First-principles data

LAK run on In1 O3 Sn1 in P-31m finished: electron effective mass = 0.23 electron masses
r2SCAN+D3(BJ) run on C4H4TlI3N2 in P-1 finished: density = 3.805 g/cm³, mean distance to the nearest neighbour = 1.571 Å, lattice constant a = 7.410 Å, lattice constant b = 9.516 Å, lattice constant c = 9.618 Å, mean distance from the Tl site to its first shell of neighbours = 2.420 Å
r2SCAN+D3(BJ) run on HfSe3 in P21/m, +0.75% uniaxial strain along [010] finished: volume = 23.5 Å³ per atom
GLLB-SC run on ordered BaI1.5Br0.5 in P-3m1 finished: hole mass (harmonic mean over directions) = 0.858 m_e